DFT results

Crystal	System	Method	Remark	Hill-averaged bulk modulus [GPa]	Shear modulus (Voigt–Reuss–Hill average) [GPa]
polar orthorhombic (space group No. 29) Hf0.5Zr0.5O2 co-substituted with La (3.12% of cation sites) and Gd (3.12% of cation sites) plus compensating O-site vacancies (1.56% of O sites)	fully relaxed Hf15Zr15LaGdO63 supercell, one special quasi-random structure	GGA-PBEsol	not checked against measurements	201	99
polar orthorhombic Hf0.5Zr0.5O2 (space group 29) with cation-site Sb at 6.25% and compensating O vacancies on 1.56% of the O sublattice	fully relaxed Hf15Zr15Sb2O63 supercell, one special quasi-random structure	r²SCAN	not checked against measurements	196	102
polar orthorhombic (Pca21) HfO2 with Lu on 12.5% of the cation sites and Ta on 12.5% of the cation sites	stress-free, one quasi-random Hf24Lu4Ta4O64 cell	GGA-PBEsol	not checked against measurements	210	108
m-phase ZrO2 (P21/c) containing zinc at 3.12% and molybdenum at 3.12% of all cations	fully relaxed Zr30ZnMoO64 supercell, one special quasi-random structure	r2SCAN+rVV10	not checked against measurements	159	88
monoclinic (P21/c) Hf0.5Zr0.5O2 with N on 1.56% of the anion sites and F on 1.56% of the anion sites	fully relaxed Hf16Zr16O62NF supercell, one special quasi-random structure	r2SCAN+rVV10	not checked against measurements	188	98
Sc- and Ta-codoped o-ZrO2 (Pca2₁), Sc at 6.25% and Ta at 6.25% of the cation sublattice	fully relaxed Zr28Sc2Ta2O64 supercell, one special quasi-random structure	HSE	not checked against measurements	203	108
t-phase HfO2 (space group P42/nmc) with 12.5 cation% Gd and 12.5 cation% Nb	fully relaxed Hf24Gd4Nb4O64 supercell, one special quasi-random structure	r2SCAN+rVV10	not checked against measurements; the tetragonal cell is distorted, and is tetragonal only on average	203	61
silicon-doped Hf0.5Zr0.5O2 in the polar Pca2_1 phase, Si on 9.38% of cation sites	fully relaxed Zr15Hf14Si3O64 supercell, one special quasi-random structure	GGA-PBEsol	not checked against measurements; uncertain, as one strain is very soft	151	74